Computed values

| Crystal | Symmetry | System | Theory | Remark | Result | lab value |
|---|---|---|---|---|---|---|
| RhIn2 | Fm-3m | - | GGA-PBEsol | - | C44 31.74 GPa; ν (Hill average) 0.367; longitudinal acoustic velocity (polycrystalline average) 4.114 km/s; v_t (polycrystal) 1.884 km/s; θ_D^el 230.2 K | - |
| LiMoOsAl | F-43m | biaxially strained by -1.2% in the (001) plane | r2SCAN meta-GGA | - | lowest Γ-point phonon frequency excluding acoustic modes (imaginary reported as negative) 185.6 1/cm | - |
| β-V2N | P-31m | - | r2SCAN meta-GGA | - | calculated band gap E_g 0.0 eV | - |
| MgZn5GeO8 | Immm | - | MACE-MPA-0 (machine-learned potential) | - | K_0 144 GPa | - |
| AgAuZnGeTe4 | I-4 | - | PET-MAD-S 1.6 (machine-learned potential) | - | formation energy per atom -0.2 eV/atom | - |
| HfSe | P63/mmc | - | HSE06 hybrid DFT | - | electronic DOS in a window of about ±0.4 eV centered on the Fermi energy 0.238 states/eV per atom | - |
| LaCu2BiO2Se2 | P4mm | +0.5% biaxial strain in the (100) plane | MACE-MPA-0 (machine-learned potential) | without LO-TO splitting | ω_max(Γ) 375 1/cm | - |
| GaGeO3 | P-31m | - | DFT-LDA | - | calculated band gap E_g 2.5 eV | - |
| VSe2 | R3m | - | HSE06+D3(BJ) | - | largest local spin magnetic moment μ_spin 1.168 μ_B | - |
| NbWMo4 | P3m1 | - | r2SCAN meta-GGA | - | electronic DOS in a window of about ±0.2 eV centered on the Fermi energy 0.457 states/eV per atom; unscreened plasma energy averaged over polarisation directions 7.675 eV; basal-plane Drude plasma energy ħω_p 7.663 eV; intraband plasma energy for polarisation parallel to the c axis 7.697 eV; mean ρ_0 × λ over crystal directions 7.649 10⁻¹⁶ Ω m²; basal-plane ρλ 7.779 10⁻¹⁶ Ω m² | - |
| MgIn2SnO6 | R3 | under uniaxial strain of +1% in the [1-100] direction | SCAN0 | - | calculated band gap E_g 4.5 eV | - |
| TiGeO4 | I-4m2 | biaxially strained by -1.2% in the (001) plane | GGA-PBEsol | - | atomic volume 11 Å³ per atom | - |
| ZrSi2 | Cmcm | under uniaxial strain of -1.5% in the [100] direction | DFT-LDA | - | electronic DOS in a window of about ±0.2 eV centered on the Fermi energy 0.246 states/eV per atom | - |
| BaSrTa4O12 | P2/m | - | HISS | - | calculated band gap E_g 5.4 eV | - |
| Al4CO4 | I-4 | - | evGW0@r2SCAN | - | calculated smallest direct gap 6.091 eV | - |
| PbV2O6 | C222 | - | HSE06 hybrid DFT | - | theoretical density 4.912 g cm⁻³; average nearest-neighbor distance 1.757 Å; lattice parameter along the a axis 8.306 Å; b-axis lattice constant 12.73 Å; lattice parameter c 7.773 Å; average distance from Pb to its 8 nearest neighbors 2.750 Å | PbV2O6 (Pnma): density 5.88 g/cm³ |
| AlGaSSe2 | R3m | - | optB88-vdW | - | atomic volume 23 Å³ per atom | - |
| Rb4CdP2 | R-3m | - | r2SCAN meta-GGA | - | formation energy per atom -0.4 eV/atom | - |
| GaAl2P3 | Immm | - | DFT-LDA | - | electronic DOS in a window of about ±0.2 eV centered on the Fermi energy 0.427 states/eV per atom | - |
| AuAlTe2 | I-42d | - | MACE-MPA-0 (machine-learned potential) | - | atomic volume 31 Å³ per atom | - |
| GaAl2N2P | Cm | - | PET-MAD-S 1.6 (machine-learned potential) | - | K_0 152 GPa | - |
| HfTi2Ag3 | P4/mmm | - | PET-OMat-S (machine-learned potential) | - | VRH shear modulus G 35.56 GPa; E_Hill 95.73 GPa; C11 124.3 GPa; C12 83.54 GPa; C13 95.14 GPa; C33 147.1 GPa | - |
| SrTiO3 | P21/m | - | AM05 | - | calculated band gap E_g 4.0 eV | SrTiO3 (perovskite): band gap 3.2 eV (approximate value) |
| PtNiSi | P3m1 | under uniaxial strain of +3.6% in the [1-100] direction | r2SCAN meta-GGA | - | mean transverse normal strain -1.423 % | - |